Simulation summary

- Ti2As in #62: DFT (PBEsol) volume 16 Å3/atom